Computed values

PET-MAD-S 1.6 (machine-learned potential) gives Sc3GeN2 [P63/mmc] an elastic constant C44 of 124.6 GPa, a Poisson's ratio (Hill average) of 0.179, a longitudinal speed of sound in a polycrystal of 8.046 km/s, a transverse speed of sound in a polycrystal of 5.032 km/s and an elastic Debye temperature of 687.0 K.
PBEsol predicts that In2Ir [Fm-3m] has an elastic constant C44 of 36.15 GPa, a Poisson's ratio (Hill average) of 0.371, a longitudinal speed of sound in a polycrystal of 3.909 km/s, a transverse speed of sound in a polycrystal of 1.772 km/s and an elastic Debye temperature of 215.9 K.
PET-OMat-S (machine-learned potential) gives Co12Mo2WNb [P-6m2] an elastic constant C44 of 109.8 GPa, a Poisson's ratio (Hill average) of 0.272, a longitudinal speed of sound in a polycrystal of 6.133 km/s, a transverse speed of sound in a polycrystal of 3.434 km/s and an elastic Debye temperature of 502.5 K.
MEAM (force field) predicts that Ni2Co3 [P4/mmm] has an elastic constant C44 of 119.0 GPa, a Poisson's ratio (Hill average) of 0.302, a longitudinal speed of sound in a polycrystal of 6.079 km/s, a transverse speed of sound in a polycrystal of 3.236 km/s and an elastic Debye temperature of 483.7 K.